Computed values

## clean tungsten (110) surface, reaction SiMe3(NMe2) → C5H14NSi* + H* (by C-H scission; SiMe3(NMe2) = (dimethylamino)trimethylsilane), simulation cell cross-section 1.13 nm²
r2SCAN+rVV10 results
Bader charge on the reacting W atom in the transition state: 0.22 e
Bader charge on the reacting C atom in the transition state: -1.01 e
Bader charge on the reacting H atom in the transition state: -0.10 e